Simulation summary

Task: estimate the DFT-LDA result for monoclinic GaB₃NP₃ (Pm).
Answer: average DOS within approximately ±0.2 eV of the Fermi level 0.079 states/eV per atom